When tetragonal MoZr<sub>2</sub>Ge<sub>2</sub> (#127) (+3% biaxial strain in (100), no Poisson relaxation) is calculated with DFT (r2SCAN) (remark: doubtful: the k-mesh, or the interpolation on it, may be too coarse), the density of states within about 0.2 eV of the Fermi level is 0.311 states/eV per atom.